compound; symmetry; method; result
NaCaLuF6; P3; DFT-r2SCAN; "density 5.50 g cm⁻³; energy relative to the most stable decomposition products -6 meV per atom; cohesive energy per atom 5.47 eV/atom"
Mn4Pd5Sn4; P-4m2; DFT-r2SCAN; "density 8.35 g cm⁻³; energy relative to the most stable decomposition products 1 meV per atom; cohesive energy per atom 3.99 eV/atom; DOS at the Fermi level 0.46 per eV per atom"